Task: estimate the r2SCAN result for tetragonal Hf2NbC3 in #139.
Answer: a 3.241 Å and lattice parameter c 13.71 Å

Task: estimate the r2SCAN result for Ta2NbWC2 in P3m1.
Answer: a 3.102 Å and lattice parameter c 9.725 Å

Task: estimate the r2SCAN result for trigonal AuAgCuIn in #156.
Answer: a 3.032 Å, lattice parameter c 8.783 Å, density 11.48 g/cm³, avg. NN distance r_NN 2.729 Å and min. internuclear distance 2.644 Å

Task: estimate the r2SCAN result for indium-site boron in zinc-blende InAs in #216 (dopant: B, 12.5%).
Answer: a 5.956 Å, mean dopant–neighbour distance over the 4 closest atoms 2.247 Å and atomic volume change ΔΩ/Ω_0 -7.298 %